We ran TM on AlGeP (P3m1) and found that its electron effective mass is 0.35 m_e.
We ran v2-sregTM on Ba2Sr2Se3Te (Pmmm) (remark: doubtful) and found that its electron effective mass is 0.40 m_e.
We ran r²SCAN on Ca2AgGaSe4 (I-42m) and found that its electron effective mass is 0.23 m_e.
We ran mBEEF on BaScAuTe3 (P21/m) and found that its electron effective mass is 0.48 m_e.
When ScNbO4 (Cmcm) is calculated with r²SCAN, the electron effective mass is 0.88 m_e.
When CsRbK4Br6 (C2/m) is calculated with r²SCAN, the electron effective mass is 0.39 m_e.
When BeCdGe2As4 (I-4) is calculated with LMBJ, the electron effective mass is 0.24 m_e.
We ran optPBE-vdW on BaBi2O6 (Fddd) and found that its electron effective mass is 0.43 m_e.
We ran LDA on Ir2SbAsS2 (P21) (remark: doubtful) and found that its electron effective mass is 0.47 m_e.
We ran mBJ on LiSr4Bi3O12 (Im-3m) and found that its electron effective mass is 0.46 m_e.
We ran LDA on Cs3RbMg4P4 (I4mm) (remark: doubtful: the result may owe much to the strain of another method's geometry) and found that its electron effective mass is 0.16 m_e.
When Zn5S2SeTe2 (I-4m2) is calculated with r²SCAN, the electron effective mass is 0.15 m_e.
We ran PBEsol on Ca4TeSF4 (Cmmm) (remark: doubtful: it relaxed to a cell whose proportions differ from the given one's by over 8%) and found that its electron effective mass is 1.46 m_e.
When MgSn5Te6 (C2/m) is calculated with HISS, the electron effective mass is 0.21 m_e.
When BaScCuTe2Se (Cmc21) is calculated with r²SCAN, the electron effective mass is 0.68 m_e.
When K4In4AsP3 (P1) is calculated with BEEF-vdW, the electron effective mass is 0.21 m_e.
We ran HISS on a sheet of La2GeI2 (P-3m1) (3 layers) and found that its electron effective mass is 0.28 m_e.
We ran LDA on a sheet of SrI2 (R-3m) (2 layers) and found that its electron effective mass is 0.56 m_e.
We ran mBEEF on BaScCuTe3 (P21/m) and found that its electron effective mass is 0.58 m_e.
We ran HSE06 on Cs2CuAuCl6 (I4/mmm) and found that its electron effective mass is 0.79 m_e.
When Cu4ZrS4 (I-42m) is calculated with MS0, the electron effective mass is 0.54 m_e.
We ran r2SCAN+rVV10 on B6P5N (P-62m) and found that its electron effective mass is 0.21 m_e.
We ran rev-vdW-DF2 on a two-dimensional crystal of tetragonal BiOCl (1 layer) and found that its electron effective mass is 0.28 m_e.
We ran optB88-vdW on BaTa2Se6 (C2/m) (remark: doubtful) and found that its electron effective mass is 0.77 m_e.
We ran r²SCAN on HgTl4S2 (P-1) (remark: doubtful) and found that its electron effective mass is 0.23 m_e.
When Mg3HgSe4 (P-43m) is calculated with PBEsol+D3, the electron effective mass is 0.14 m_e.
When MgPb7SeS7 (Cm) is calculated with r²SCAN, the electron effective mass is 0.23 m_e.
When Cs2PbBrI3 (Immm) is calculated with PBEsol, the electron effective mass is 0.19 m_e.
We ran rev-vdW-DF2 on CoCl3 (R-3) (remark: doubtful) and found that its electron effective mass is 3.88 m_e.
We ran HSE06 on AlPTe2Se2 (P1) and found that its electron effective mass is 0.57 m_e.
When CsLiCdO2 (P-1) is calculated with HSEsol, the electron effective mass is 0.34 m_e.
We ran r²SCAN on InAl3P2Sb2 (R3m) and found that its electron effective mass is 0.14 m_e.